DFT results

With MACE-MPA-0 (machine-learned potential), we obtain for Bi1 O3 Ru1 (R3c) (-1% biaxial strain parallel to (11-20)) an average volume per atom of 12.7 A^3/atom.